Computed values

formula	case	method	remark	result
Ru-for-Ti substitution at the (011) twin interface in TiSi2 with the C54 structure	Γ = 1/1.13 atoms/nm², orthorhombic axes labelled so that a < b < c	RPBE	not checked against measurements	Rice-Wang change in work of separation per solute atom, solute at its most stable site on either fracture surface (negative if embrittling) -0.78 eV
monoclinic zirconia	C dopant on an O site (C_{O}), charge +3, spin 1/2, on the O site with 3 Zr at a mean 2.09 Å, about C1 symmetry, nucleus: C with 2 O at 1.38 to 1.39 Å and 3 Zr at 2.33 to 2.64 Å, part of the defect and with the most spin	DD-PBE0 on HSE06 geometries	-	isotropic ¹³C hyperfine coupling constant 84.9 MHz; dipolar ¹³C hyperfine coupling constant T (A∥ = a_iso + 2T) 55.3 MHz; Voronoi spin population of the atom 0.509 electrons
4H-SiC (P63mc) at a substitutional P doping level of 3.8×10²⁰/cm³ (0.781% of Si lattice sites)	charge-neutral periodic doping, quasicubic site bonded to 4 carbon atoms, cell fixed to the undoped r2SCAN lattice, dopant site symmetry 3m, no spin-orbit interaction	LAK on r2SCAN geometries	the same calculation in HSE06 missed its lab check; another form is close in energy, and other methods may prefer it	calculated Δ(EC − EV) on doping for the host-like band edges -0.027 eV
corundum (alumina)	Br dopant on an O site (Br_{O}), μ_tot(q = +4) = 1 μB, μ_tot(q = +3) = 2 μB, q = +3 in a metastable atomic configuration	DD-r2SCAN	it has rearranged away from the named sites; one charge is never the lowest (negative U); the spin is unsure; an unsure charge correction; such values missed their lab check	energy released on relaxing charge state +4 from the equilibrium geometry of charge state +3 to its own 2.35 eV; SHR in charge state +4, from the geometry of charge state +3 44; effective mode energy in charge state +4, one-dimensional +4/+3 configuration coordinate 48 meV; energy released on relaxing charge state +3 from the equilibrium geometry of charge state +4 to its own 2.52 eV; SHR in charge state +3, from the geometry of charge state +4 86; effective mode energy in charge state +3, one-dimensional +4/+3 configuration coordinate 26 meV